amorphous Hf0.9Si0.1O2 on InAs
functional: r2SCAN with hybrid band edges
remark: a learned potential made the glass; this method failed its lab check
conduction-band offset ΔE_c (barrier for electrons): 3.641 eV
valence-band offset ΔE_v (barrier for holes): 2.602 eV